Calculations on Pt<sub>3</sub>Pd<sub>2</sub>Rh (space group P4/mmm, tetragonal) with DFT (r2SCAN) yield a minimum rhodium–platinum bond distance d<sub>min</sub> of 2.73 Å, a shortest Pd–Pd bond length of 2.75 Å and a shortest Pt–Pt bond length of 2.75 Å.
Calculations on CdSeO<sub>3</sub> (space group P2<sub>1</sub>/c, monoclinic) with r2SCAN shifted to the HSE06 gap yield a n(0) of 1.84, an ε<sub>∞</sub> of 3.38, a refractive index n (λ = 589 nm) of 1.87, a birefringence in the long-wavelength limit of 0.083, a Δn at 589 nm of 0.089 and a V<sub>d</sub> of 35.
Calculations on In<sub>5</sub>Pd<sub>3</sub>Sc<sub>2</sub> (space group Cmc2<sub>1</sub>, orthorhombic) with DFT (r2SCAN) yield a DOS at the Fermi level of 0.49 per eV per atom.
Calculations on YPTeS3 (space group P-1) with r2SCAN+rVV10 yield an atomic volume of 27 Å³ per atom.
Calculations on KAlSb4 (space group Pnma) with r2SCAN+rVV10 yield a number of electrons in occupied 3p states per K atom of 6.0, a centre of gravity of the occupied K 3p states with respect to the top of the valence band of -14.73 eV, a number of electrons in occupied 3p states per Al atom of 2.0, a number of electrons in occupied 5s states per Sb atom of 1.7, a centre of gravity of the occupied Sb 5s states with respect to the top of the valence band of -9.03 eV and a number of electrons in occupied 5p states per Sb atom of 3.4.
Calculations on Al<sub>8</sub>Fe<sub>4</sub>U (space group I4/mmm, tetragonal) with DFT (r2SCAN) (remark: metallic, and in good metals electrons carry most of the heat) yield an electronic thermal conductivity at 300 K from the Wiedemann–Franz law (PBEsol) of 14 W/(m K), a K/G of 1.36, a longitudinal acoustic velocity of 6.28 km/s, a shear-wave speed c<sub>s</sub> of 3.83 km/s, a Debye velocity of 4.23 km/s, a T<sub>Debye</sub> of 514 K and a κ<sub>L</sub>,min of 1.3 W/(m K).
Calculations on orthorhombic ZnSiO<sub>3</sub> pyroxene with DFT (r2SCAN) yield an n-type DOS effective mass of 0.43 m₀, a N<sub>C</sub> (300 K) of 7e+18 cm^-3, a gap to the next-higher conduction band of 0.43 eV, an effective mass of holes of 5.7 m₀, a density-of-states mass m<sub>d</sub>* for holes of 7.3 m₀ and a hole effective density of states (Nv) at 300 K of 5e+20 cm^-3.
Calculations on Au<sub>6</sub>Cu<sub>6</sub>Sc (space group Immm, orthorhombic) with DFT (r2SCAN) yield a number of electrons in occupied 3d states per Sc atom of 1.7, an occupied Sc 3d band center relative to the Fermi level of -2.91 eV, a number of electrons in occupied 3d states per Cu atom of 9.8, an occupied Cu 3d band center relative to the Fermi level of -2.75 eV, a number of electrons in occupied 5d states per Au atom of 9.7 and an occupied Au 5d band center relative to the Fermi level of -4.81 eV.
Calculations on Rh<sub>3</sub>V<sub>2</sub> (space group Immm, orthorhombic) with DFT (r2SCAN) yield a bulk modulus of 253 GPa.
With DFT (r2SCAN), we obtain for AuPtMg<sub>2</sub> (space group P4/mmm, tetragonal) a Pt-5d N(E<sub>F</sub>) per eV per Pt atom of 0.19 and an Au-5d N(E<sub>F</sub>) per eV per Au atom of 0.041.
Calculations on KMgTiCl6 (space group C2/c) with hybrid DFT (HSE06) yield a calculated band-gap energy of 2.8 eV.
Calculations on C7H8ClN3O4 (space group Cc) with r2SCAN+rVV10 shifted to the HSE06 gap yield a refractive index (589 nm, 15° from c) of 1.66, a refractive index n<sub>b</sub> at 589 nm of 2.03 and a real part of the refractive index at 589 nm with the electric field 28° off the a axis of 2.07.